Computed values

When the gas-phase reaction Si(NMe2)(OMe)3 → Si(OMe)3 + NMe2 is calculated with ωB97M(2)//PBE0-D3(BJ) (remark: not checked against measurements), the bond dissociation enthalpy, ΔH_298 is 434.1 kJ/mol.
When the gas-phase dissociation Ag(OH) → Ag + OH is calculated with CCSD(T)//ωB97X-D3(BJ) (remark: not checked against measurements), the dissociation energy at 0 K is 2.39 eV.
When a free-standing (-111) film of 2 cation layers cut from monoclinic (P21/c) HfO2 (bare) is calculated with PBEsol in Quantum ESPRESSO on r2SCAN+rVV10 geometries (remark: not checked against measurements), the surface energy per unit area (mean of both faces) is 1.16 J m⁻².
When the reaction N-H* + HfCl4 → N-HfCl3* + HCl at a full inhibitor layer of butylamine (bound by BuNH2 → C4H11N*; 1.7 per nm²), less one molecule per cell, on amorphous Si$_{3}$N$_{4}$ surface with 4.3 NH$_{2}$ nm⁻² and 4.3 NH nm⁻² (1.16 nm² supercell) is calculated with rev-vdW-DF2//r2SCAN+rVV10 (remark: not checked against measurements; from a constrained structure, not a true saddle; its edge-sharing tetrahedra may be unusually reactive; one patch of a glass that a learned potential made; the products lie above the transition state; the slab has a lower form), the apparent barrier (transition state vs. separated reactants) is -1.43 eV and the ΔE$_{TS}$, inhibited minus uninhibited surface, each at its best site is -0.36 eV.
When the reaction [C4H9N]H* + Ru(EtCp)2 → [C4H9N]Ru(EtCp)* + EtCpH (Ru(EtCp)2 = bis(ethylcyclopentadienyl)ruthenium) at a full inhibitor layer of butylamine (bound by BuNH2 → C4H10N* + ½ H2; 2.5 per nm²) on clean Ru(0001) surface (cell footprint 1.57 nm², gas pressure set to 10 Pa) is calculated with transition-state theory on r2SCAN+rVV10 (remark: not checked against measurements; an unconfirmed saddle; the product can fall back, so it assumes a further step that takes 1 s; the separated products may be too high; with estimated vibrations), the log10(net TOF / s⁻¹) at 150 °C, without competing reactions is -24.6, the log10(net TOF / s⁻¹) at 250 °C, without competing reactions is -20.9 and the log10(net TOF / s⁻¹) at 350 °C, without competing reactions is -17.3.
When an O atom (bonded to 2 In and 2 Zn at 1.98 to 2.17 Å) in amorphous In-Ga-Zn oxide (In:Ga:Zn = 5:1:6) (defect-free, quenched sample 3) is calculated with r2SCAN (remark: such values missed their lab check; a learned potential made the glass), the C_Q (e²qQ/h) of ¹⁷O is -2.16 MHz and the η (EFG) is 0.25.
When MeCHO adsorbed on bare α-MoO3(010) (coverage 0.77 per nm², intact) is calculated with r2SCAN+rVV10 (remark: at best metastable, as a reacted form is lower in r2SCAN+rVV10), the E$_{def}$(surface) is 0.07 eV, the adsorbate distortion energy is 0.01 eV, the E$_{int}$ between the deformed adsorbate and surface is -0.58 eV and the non-local dispersion part of the adsorption energy is -0.22 eV.
We ran transition-state theory on ωB97M-V//r2SCAN+rVV10 on the reaction OH* + MeSO3H → O3SMe* + H2O (surface group's replacement) on amorphous SiO2 with 4.1 OH per nm² (1.45 nm² cell) (remark: not checked against measurements; one patch of a glass that a learned potential made) and found that its log10 of the rate constant in s⁻¹ from the adsorbed state at 400 °C is 4.4.
When an O atom (bonded to 2 Ga and 1 Zn; 2.51 Å from the defect) at an O vacancy holding one H (charge -1; as H on metal; the missing O was bonded to 2 Ga and 2 Zn; nearest metals Zn at 2.0 Å, Ga at 2.0 Å, Zn at 2.0 Å, Ga at 2.4 Å and Zn at 3.3 Å) in amorphous InGaZnO4 is calculated with HSE06 on r2SCAN geometries (remark: such values missed their lab check; a learned potential made the glass; metals trap two of the electrons, and in HSE06 such forms are almost never as stable as charge +1), the C_Q (e²qQ/h) of ¹⁷O is 3.28 MHz.
When the reaction CH2CHCHCH2O* → CH2CHCHCHO* + H* on Rh(111) is calculated with rev-vdW-DF2, the C–H distance in the transition state, breaking bond is 1.59 angstrom, the TS imaginary mode frequency with a frozen slab (absolute value) is 674 1/cm, the total net Bader charge of the adsorbed species in the TS geometry is -0.40 e and the zero-point energy correction to the forward activation energy is -0.17 eV.
We ran rev-vdW-DF2//r2SCAN+rVV10 on the reaction O-[C6H11]* + HfCl4 → O-HfCl3* + [C6H11]Cl at a full inhibitor layer of 3-hexyne (bound by hexyne + H* → C6H11*; 2.7 per nm²), less one molecule per cell, on amorphous TiO2 with 4.1 OH per nm² (1.46 nm² cell) (remark: not checked against measurements; one patch of a glass that a learned potential made) and found that its E(adsorbed products) − E(separated reactants) is -0.78 eV.
When H$_{2}$O* + Cl* -> HCl* + OH* on Ni (111) is calculated with rev-vdW-DF2, the O–H distance in the transition state, breaking bond is 2.06 angstrom, the d$_{TS}$(H-Cl), forming bond is 1.31 angstrom, the TS imaginary mode frequency with a frozen slab (absolute value) is 131 1/cm, the total net Bader charge of the adsorbed species in the TS geometry is -0.57 e and the zero-point energy correction to the forward activation energy is -0.13 eV.